Simulation summary

the interface between HfRh and AlGaSb$_{2}$(001) was studied in r²SCAN with HSE06 band edges (remark: this method failed its lab check), where its electron barrier equals 0.36 eV and its hole barrier equals 0.48 eV.

Ni$_{3}$Ru on a-HfSiO$_{4}$ was studied in r²SCAN with HSE06 band edges (remark: a learned potential made the glass; doubtful), where its hole barrier equals 4.11 eV.